SevenNet-l3i5 (machine-learned potential) gives rhombohedral Cs₂AuF (cesium gold fluoride) (R3̄m) a lowest Γ-point phonon frequency excluding acoustic modes (imaginary reported as negative) of -30.63 cm⁻¹. HISS gives TaPt2Cu (I4/mmm) a calculated band gap of 0.00 eV. LDA gives rhombohedral Ba₂TiSnS₆ (barium titanium tin sulfide) (R3̄) a formation energy of -1.47 eV per atom. SCAN+rVV10 gives tetragonal AgMg₂InO₄ (silver magnesium indium oxide) (I4̄2m) a formation energy of -1.99 eV per atom.